Calculated properties

| Compound | Space group | Functional | Result |
|---|---|---|---|
| Hf2ZrCu9 | No. 166 | r2SCAN meta-GGA | DOS at E_F with SOC 0.70 per eV per atom; cohesive energy per atom with spin-orbit coupling (SOC) 4.49 eV/atom |
| LiPtGa2 | Fm-3m | r2SCAN meta-GGA | DOS at E_F with SOC 0.21 per eV per atom |
| Ni13Pt3 | Amm2 | r2SCAN meta-GGA | DOS at E_F with SOC 1.25 per eV per atom; cohesive energy per atom with spin-orbit coupling (SOC) 4.72 eV/atom |
| Ca2Pt3AuSn4 | No. 115 | r2SCAN meta-GGA | DOS at E_F with SOC 0.38 per eV per atom |
| Ba2Au5Sb3 | No. 72 | r2SCAN+rVV10 | DOS at E_F with SOC 0.33 per eV per atom |
| NaLi2Np2O7 | I4/mmm | r2SCAN meta-GGA | DOS at E_F with SOC 0.31 per eV per atom |
| Ca3Au3Ga | No. 12 | r2SCAN meta-GGA | DOS at E_F with SOC 0.55 per eV per atom |
| Ba6In2Sn | No. 71 | r2SCAN meta-GGA | DOS at E_F with SOC 0.75 per eV per atom |
| Ba2Au3Zn2 | No. 63 | r2SCAN meta-GGA | DOS at E_F with SOC 0.47 per eV per atom |
| HfTi2Mo | No. 71 | r2SCAN meta-GGA | DOS at E_F with SOC 1.00 per eV per atom |
| Ca2ZnBiN | No. 123 | r2SCAN meta-GGA | DOS at E_F with SOC 0.12 per eV per atom |
| Cu2TeBr | P4mm | r2SCAN+rVV10 | DOS at E_F with SOC 0.28 per eV per atom |
| Pd14InSb | No. 123 | r2SCAN meta-GGA | DOS at E_F with SOC 0.88 per eV per atom |
| Ba3PtAu2 | No. 65 | r2SCAN meta-GGA | DOS at E_F with SOC 0.57 per eV per atom |
| Zr3TaN4 | No. 166 | r2SCAN meta-GGA | DOS at E_F with SOC 0.34 per eV per atom; cohesive energy per atom with spin-orbit coupling (SOC) 7.13 eV/atom |
| HfFeSi | No. 189 | r2SCAN meta-GGA | DOS at E_F with SOC 0.37 per eV per atom; cohesive energy per atom with spin-orbit coupling (SOC) 5.76 eV/atom |
| Mg4PdAu5 | No. 123 | r2SCAN meta-GGA | DOS at E_F with SOC 0.31 per eV per atom |
| Pd8Cu3Au8 | No. 2 | r2SCAN meta-GGA | DOS at E_F with SOC 0.37 per eV per atom |
| Ba4PtAg3 | No. 25 | r2SCAN meta-GGA | DOS at E_F with SOC 0.71 per eV per atom |
| Nb2Mn3Sn | No. 194 | r2SCAN meta-GGA | DOS at E_F with SOC 0.68 per eV per atom |
| PtInGa | No. 62 | r2SCAN meta-GGA | DOS at E_F with SOC 0.39 per eV per atom |
| WIr5 | No. 65 | r2SCAN meta-GGA | DOS at E_F with SOC 0.60 per eV per atom; cohesive energy per atom with spin-orbit coupling (SOC) 6.82 eV/atom |
| V4CoPt5 | Pmmm | r2SCAN meta-GGA | DOS at E_F with SOC 0.69 per eV per atom; cohesive energy per atom with spin-orbit coupling (SOC) 5.42 eV/atom |
| Y2Al3Sn | No. 25 | r2SCAN meta-GGA | DOS at E_F with SOC 0.39 per eV per atom |